Simulation summary

When a Ga atom (bonded to 5 O; 2.62 Å from the defect) at interstitial H (charge -1; as a hydroxyl; nearest metals In at 2.4 Å, Ga at 2.6 Å, In at 2.8 Å, Ga at 3.1 Å and Ga at 3.3 Å) in amorphous In-Ga mixed oxide with a molar In-to-Ga ratio of 1:1 is calculated with LAK on r2SCAN geometries (remark: such values missed their lab check; a learned potential made the glass; metals trap two of the electrons, and in HSE06 such forms are almost never as stable as charge +1), the gallium-71 quadrupolar coupling C_Q is 28.4 MHz.